Computed values

DFT (r2SCAN) predicts that tantalum-site magnesium (6-fold site) in Ta4AlC3 (P6_3/mmc) (doped with 12.5% magnesium) has a density of states within about 0.4 eV of the Fermi level of 0.240 states/eV per atom.

mBEEF gives TiPdGe (P-62m) (remark: doubtful: the average over energy may be far from the value at the Fermi level itself, and can even change the other way) a density of states within about 0.4 eV of the Fermi level of 0.584 states/eV per atom.

DFT (r2SCAN) gives zirconium-site titanium in Sc2ZrAl6 (P6/mmm) (substituted fraction x = 1/6) a density of states within about 0.4 eV of the Fermi level of 0.362 states/eV per atom.

hybrid DFT (HSE06) predicts that lanthanum-site calcium in La6NbO12 (R-3) (substituted fraction x = 1/12) (remark: doubtful: the run may have ended in a false, metastable or unconverged electronic or spin state) has a density of states within about 0.4 eV of the Fermi level of 0.664 states/eV per atom.

DFT-PBEsol predicts that a neutral nickel-on-phosphorus antisite in Ti5Ni4P4 (P-1) (supercell size: 26 atoms) (remark: doubtful: it relaxed to a cell whose proportions differ from the given one's by over 8%) has a density of states within about 0.4 eV of the Fermi level of 0.705 states/eV per atom.

DFT-PBEsol gives zinc-site indium in BaSr4Zn (P4/mmm) (substituted fraction x = 1/4) a density of states within about 0.4 eV of the Fermi level of 1.226 states/eV per atom.

HSEsol gives Tl substituting for Al (next to 10 Al and 2 Si) in Al8Si (I4/mmm) (1 in 64) a density of states within about 0.4 eV of the Fermi level of 0.358 states/eV per atom.

r²SCAN+rVV10 gives Ni2Pd4AgBi (P4/mmm) a density of states within about 0.4 eV of the Fermi level of 0.735 states/eV per atom, a spin polarisation near the Fermi level of -49.12 %, a largest spin moment on one atom of 0.633 μB and an energy of mixing from Pd6AgBi and Ni6AgBi in the P4/mmm structure of 35.25 meV/atom.

DFT (r2SCAN) gives HfTa2TiO8 (Cm) a density of states within about 0.4 eV of the Fermi level of 0.252 states/eV per atom.

DFT (r2SCAN) gives titanium-site niobium (8-fold site) in Mn5Si3-type Ti5Si3 (substituted fraction x = 1/30) a density of states within about 0.4 eV of the Fermi level of 0.629 states/eV per atom.

DFT-PBEsol predicts that rhodium-site gold (next to 8 Mg and 4 Rh) in Mg2WRh3 (P4/mmm) (substituted fraction x = 1/12) has a density of states within about 0.4 eV of the Fermi level of 0.591 states/eV per atom.

hybrid DFT (HSE06) gives a neutral missing vanadium atom in Zr3V2Ge3 (P6_3/mcm) (supercell size: 32 atoms) a density of states within about 0.4 eV of the Fermi level of 0.425 states/eV per atom.

HSEsol gives GdTi15C16 (Im-3m) a density of states within about 0.4 eV of the Fermi level of 0.120 states/eV per atom, a spin polarisation near the Fermi level of 1.47 % and a largest spin moment on one atom of 6.880 μB.

MS1 gives molybdenum-site zinc (site 1 of 2) in MoN (P31c) (substituted fraction x = 1/24) a density of states within about 0.4 eV of the Fermi level of 0.367 states/eV per atom.

OFR2 predicts that Ca2Pd6Sb3 (P-62m) has a density of states within about 0.4 eV of the Fermi level of 0.387 states/eV per atom.

hybrid DFT (HSE06) predicts that Ag9In2Ga (P4/mmm) has a density of states within about 0.4 eV of the Fermi level of 0.282 states/eV per atom.